Compound; Symmetry; Case; Method; Remark; Result
BaSrAu2S2H2; P4mm, No. 99; -; DFT-HSE06; -; calculated E_gap 1.49 eV
BaGeAs2O8; C2/m; -0.8% biaxial strain in the (001) plane; DFT-r2SCAN; -; "E_onset (α = 10 μm⁻¹) 5.317 eV; 589 nm reflectivity 8.657 %; real part of the complex refractive index at 589 nm 1.834; k at 589 nm 0.000; real part of the complex refractive index at 193 nm 2.203; k at 193 nm 0.431"
W2Mo2CrC5; Pm; Amm2 order with 0% unlike pairs; PBEsol+DMFT; -; "largest local d moment surviving at long times in the paramagnet 0.092 μ_B; largest instantaneous d-shell moment m_inst 1.858 μ_B; quasiparticle mass enhancement 1/Z 1.073"
C5H4N2Se2; P21/m; -; r2SCAN+D3(BJ)-ATM+SOC; doubtful: it includes the strain energy of another functional's geometry; E_form 0.09 eV/atom